Simulation summary

compound  symmetry  functional  computed band gap [eV]
PbTiO₃ (lead(II) titanate)  #148  r2SCAN+rVV10  2.3